Calculated properties

When the reaction Mo(CO)2(NO)* + H2 → Mo(CO)(NO)(H2)* + CO on amorphous TiO2 with 4.1 OH per nm², carrying the product of O-H* + Mo(MeCp)(CO)2(NO) → O-Mo(CO)2(NO)* + MeCpH (1.46 nm² cell) is calculated with r²SCAN+rVV10 (remark: one patch of a glass that a learned potential made), the Bader charge of the reacting Mo atom at the transition state is 1.70 e and the Bader charge of the reacting C atom at the transition state is 1.15 e.